Computed values

4H-silicon carbide, Si vacancy adjacent to an O atom occupying a C lattice site, at the h site of C and the k site of Si, spin moment 1 μB in charge state +1 and 2 μB in charge state 0 / DD-r2SCAN (remark: may be a broken-symmetry spin state) / (+/0) charge transition level above the VBM 1.24 eV / donor ionization energy (+/0) 2.26 eV
cubic diamond (carbon), substitutional Ni atom / hybrid DFT (HSE06) (remark: less sure for a partly filled d or f shell; the host's gap may be too narrow; this method missed its lab check) / (+/0) charge transition level above the VBM 1.51 eV / donor ionization energy (+/0) 3.79 eV / acceptor ionization energy (0/-) 2.42 eV / (0/-) charge transition level below the CBM 2.88 eV / (-/2-) charge transition level above the VBM 4.73 eV / (-/2-) charge transition level below the CBM 0.57 eV [lab value: C (diamond, Fd-3m): defect level above the valence band 3 eV (for Ni, substitutional Ni, 0/- transition (acceptor), photo-EPR)]
α-quartz silica [P3₂21, no. 154], Te atom occupying an O lattice site, N↑ − N↓ equivalent to 2 μB at q = +2 and 1 μB at q = +1, higher-lying local minimum at q = +2 / DD-r2SCAN / (2+/+) charge transition level above the VBM 3.45 eV / (2+/+) charge transition level below the CBM 7.13 eV
monoclinic ZrO2 [P21/c], Te on O's site, on the O site with 3 Zr neighbours at a mean 2.09 Å, net spin 0 μB at charge 0 and 1 μB at charge -1 / DFT (r2SCAN) (remark: this method missed its lab check) / acceptor ionization energy (0/-) 4.08 eV / (0/-) charge transition level below the CBM 0.07 eV
cubic SrTiO3 [Pm-3m], interstitial Ni / G₀W₀@r2SCAN + r2SCAN relaxation energies (remark: a lower state may be missing; less sure for a partly filled d or f shell; the host's gap is unsure; not converged with the cell's size; not checked against measurements) / (3+/2+) charge transition level above the VBM 0.56 eV
α-silicon nitride, K atom occupying a Si lattice site, Wyckoff 6c, CN = 4 (N), d_avg = 1.74 Å / DD-RSH-CAM (remark: a charge may not be stable) / (-/2-) charge transition level above the VBM 4.06 eV / (-/2-) charge transition level below the CBM 3.19 eV / (2-/3-) charge transition level above the VBM 4.14 eV / (2-/3-) charge transition level below the CBM 3.11 eV
B-niobium pentoxide, S atom occupying an O lattice site, 8f Wyckoff site, 2 Nb neighbours, mean distance 1.94 Å / DD-RSH-CAM (remark: an unsure finite-size correction) / (6+/4+) charge transition level above the VBM 3.19 eV / (6+/4+) charge transition level below the CBM 1.77 eV
Ni_Te in free-standing monolayer 2H-MoTe₂ / dielectric-dependent range-separated hybrid r2SCAN (remark: the defect holds the carrier little better than the perfect sheet does; a charge is only barely stable; such values missed their lab check) / (-/2-) charge transition level above the VBM 1.81 eV / (-/2-) charge transition level below the CBM 0.09 eV / Fermi-level position of the -1/-2 charge-state transition, with the vacuum level as zero -3.59 eV
CaF2 [Fm-3m], N on F's site / hybrid DFT (HSE06) (remark: the host's gap may be too narrow) / (-/2-) charge transition level above the VBM 7.25 eV / (-/2-) charge transition level below the CBM 2.19 eV
intralayer Ti interstitial in free-standing monolayer 2H-WS₂ / r2SCAN+rVV10 with spin–orbit coupling (remark: the same atoms are lower as another defect; such values missed their lab check) / (-/2-) charge transition level above the VBM 2.30 eV / (-/2-) charge transition level below the CBM -0.58 eV / Fermi-level position of the -1/-2 charge-state transition, with the vacuum level as zero -3.43 eV
Al₇BN₈ [Cm, no. 8], Sb atom occupying an Al lattice site, alloy with ordered site occupancy, 4b crystallographic site with 4 adjacent nitrogen atoms, 1.90 Å away on average / r2SCAN with HSE06 band edges (remark: the host's gap may be too narrow) / (0/2-) charge transition level above the VBM 4.52 eV / (0/2-) charge transition level below the CBM 0.56 eV
wurtzite gallium nitride [P6₃mc, no. 186], K atom occupying a Ga lattice site, charge-state-specific ground-state geometry / DD-r2SCAN (remark: the spin is unsure; not checked against measurements) / acceptor ionization energy (0/-) 1.49 eV / pressure coefficient of ε(0/-1) − EV -1 meV/GPa / pressure derivative of the (0/-1) level depth below the conduction-band minimum 38 meV/GPa
interstitial Se inside the layer in free-standing monolayer 1T-PtSe2 / dielectric-dependent range-separated hybrid r2SCAN (remark: the same atoms are lower as another defect; such values missed their lab check) / (2+/+) charge transition level above the VBM -0.19 eV / (2+/+) charge transition level below the CBM 2.67 eV / Fermi-level position of the +2/+1 charge-state transition, with the vacuum level as zero -6.64 eV / (+/0) charge transition level above the VBM 0.67 eV / donor ionization energy (+/0) 1.80 eV / Fermi-level position of the +1/0 charge-state transition, with the vacuum level as zero -5.77 eV
monoclinic hafnium oxide [P2₁/c, no. 14], Sr atom occupying a Hf lattice site, N↑ − N↓ equivalent to 1 μB at q = +1 and 0 μB at q = 0, higher-lying local minimum at q = 0 / HISS (remark: this method missed its lab check) / (+/0) charge transition level above the VBM 1.15 eV / donor ionization energy (+/0) 5.43 eV
diamond cubic silicon [Fd-3m, no. 227], interstitial H atom adjacent to a substitutional Sn atom, N↑ − N↓ equivalent to 0 μB at q = +1 and 1 μB at q = 0, higher-lying local minimum at q = +1 / DFT (r2SCAN) (remark: one charge is never the lowest (negative U); one charge would lose its carrier to a band; this method missed its lab check) / (+/0) charge transition level above the VBM -0.08 eV / donor ionization energy (+/0) 0.85 eV
zinc-blende GaAs [F-43m], As on Ga's site, net spin 1 μB at charge +1 and 0 μB at charge 0 / hybrid DFT (HSE06) (remark: this level is far from its measurements) / (+/0) charge transition level above the VBM 0.84 eV / donor ionization energy (+/0) 0.51 eV
ZrSiO4 [I41/amd], Nb on Si's site / r2SCAN with HSE06 band edges (remark: less sure for a partly filled d or f shell; the host's gap may be too narrow; this method missed its lab check) / (+/0) charge transition level above the VBM 4.81 eV / donor ionization energy (+/0) 1.63 eV / acceptor ionization energy (0/-) 5.62 eV / (0/-) charge transition level below the CBM 0.83 eV
Al adatom defect on a suspended 1T-HfS₂ monolayer / r2SCAN+rVV10 with spin–orbit coupling (remark: a shallow level, mostly set by the cell's size; depends on the cell's size; such values missed their lab check) / (+/0) charge transition level above the VBM 1.32 eV / donor ionization energy (+/0) 0.24 eV / Fermi-level position of the +1/0 charge-state transition, with the vacuum level as zero -5.32 eV
α-aluminum fluoride, Ga atom occupying an Al lattice site / G₀W₀@r2SCAN + r2SCAN relaxation energies (remark: an unsure finite-size correction; the host's gap may be too narrow; not converged with the cell's size; not checked against measurements) / (0/2-) charge transition level above the VBM 11.79 eV
sapphire (alumina), interstitial W atom / r2SCAN with HSE06 band edges (remark: a lower state may be missing; spin-orbit coupling matters here, and is left out; less sure for a partly filled d or f shell; an unsure finite-size correction; the host's gap may be too narrow; the guest may have taken a host atom's site) / (6+/5+) charge transition level above the VBM 1.24 eV / (6+/5+) charge transition level below the CBM 6.87 eV / (5+/4+) charge transition level above the VBM 1.98 eV / (5+/4+) charge transition level below the CBM 6.13 eV / (4+/3+) charge transition level above the VBM 3.13 eV / (4+/3+) charge transition level below the CBM 4.98 eV
bixbyite indium oxide, B atom occupying an O lattice site / hybrid DFT (HSE06) (remark: may be too deep; a charge may not be stable; the host's gap may be too narrow; a less sure level) / (4+/3+) charge transition level above the VBM 1.87 eV / (4+/3+) charge transition level below the CBM 0.74 eV
substitutional Ge on the N site (Ge_N) in freestanding monolayer h-BN / r2SCAN+rVV10 with spin–orbit coupling (remark: such values missed their lab check) / (+/0) charge transition level above the VBM 0.23 eV / Fermi-level position of the +1/0 charge-state transition, with the vacuum level as zero -5.82 eV / acceptor ionization energy (0/-) 2.73 eV / Fermi-level position of the 0/-1 charge-state transition, with the vacuum level as zero -3.31 eV
ferroelectric LiTaO3 [R3c], interstitial Cl / DD-RSH-CAM (remark: a lower state may be missing; an unsure finite-size correction; the guest may have taken a host atom's site; this method missed its lab check) / (5+/3+) charge transition level above the VBM 1.79 eV / (5+/3+) charge transition level below the CBM 4.83 eV
wurtzite aluminum nitride, Li atom occupying an Al lattice site adjacent to a B atom occupying an Al lattice site, charge-state-specific ground-state geometry / hybrid DFT (HSE06) (remark: not checked against measurements) / (-/2-) charge transition level above the VBM 2.05 eV / pressure coefficient of ε(-1/-2) − EV -1 meV/GPa / pressure derivative of the (-1/-2) level depth below the conduction-band minimum 45 meV/GPa
C-type dysprosium oxide, interstitial C atom / DD-RSH-CAM (remark: a lower state may be missing; the host's gap may be too wide; this method missed its lab check; 4f levels left out) / (4+/2+) charge transition level above the VBM 3.46 eV / (4+/2+) charge transition level below the CBM 3.28 eV / (2+/+) charge transition level above the VBM 4.16 eV / (2+/+) charge transition level below the CBM 2.57 eV / (-/2-) charge transition level above the VBM 5.66 eV / (-/2-) charge transition level below the CBM 1.08 eV
β-gallium oxide, B atom occupying a Ga lattice site, at the 4i position with 4 O nearest neighbours at 1.85 Å on average / r2SCAN with HSE06 band edges + a polaron self-interaction correction (remark: the host's gap may be too narrow) / (+/0) charge transition level above the VBM 1.00 eV / donor ionization energy (+/0) 3.20 eV
B-tantalum pentoxide [C2/c, no. 15], Li atom occupying a Ta lattice site / G₀W₀@r2SCAN + r2SCAN relaxation energies (remark: the host's gap is unsure; the carriers probably lie mostly on the host's atoms; not converged with the cell's size; not checked against measurements) / (+/0) charge transition level above the VBM 0.94 eV / acceptor ionization energy (0/-) 1.97 eV
Ta_W in free-standing monolayer 2H-WTe₂ / hybrid DFT (HSE06) (remark: depends on the cell's size; such values missed their lab check) / (+/0) charge transition level above the VBM -0.17 eV / donor ionization energy (+/0) 1.70 eV / Fermi-level position of the +1/0 charge-state transition, with the vacuum level as zero -5.17 eV
Co_W in free-standing monolayer 2H-WSe₂ / r2SCAN+rVV10 (remark: such values missed their lab check) / (+/0) charge transition level above the VBM 0.19 eV / donor ionization energy (+/0) 1.52 eV / Fermi-level position of the +1/0 charge-state transition, with the vacuum level as zero -5.16 eV / acceptor ionization energy (0/-) 1.10 eV / (0/-) charge transition level below the CBM 0.61 eV / Fermi-level position of the 0/-1 charge-state transition, with the vacuum level as zero -4.25 eV
intralayer C interstitial in free-standing monolayer InSe / r2SCAN+rVV10 (remark: such values missed their lab check) / (2+/+) charge transition level above the VBM -0.73 eV / (2+/+) charge transition level below the CBM 2.80 eV / Fermi-level position of the +2/+1 charge-state transition, with the vacuum level as zero -7.00 eV / (-/2-) charge transition level above the VBM 2.34 eV / (-/2-) charge transition level below the CBM -0.27 eV / Fermi-level position of the -1/-2 charge-state transition, with the vacuum level as zero -3.93 eV
Br_S in free-standing monolayer 2H-MoS₂ / hybrid DFT (HSE06) (remark: such values missed their lab check) / (+/0) charge transition level above the VBM 1.36 eV / donor ionization energy (+/0) 0.86 eV / Fermi-level position of the +1/0 charge-state transition, with the vacuum level as zero -5.01 eV / acceptor ionization energy (0/-) 2.29 eV / (0/-) charge transition level below the CBM -0.06 eV / Fermi-level position of the 0/-1 charge-state transition, with the vacuum level as zero -4.09 eV
zinc-blende ZnSe [F-43m], Y on Zn's site / HSE06 + a hydrogenic model with r2SCAN's band mass (remark: the host's gap may be too narrow; this method missed its lab check) / (+/0) charge transition level above the VBM 2.40 eV / donor ionization energy (+/0) 0.02 eV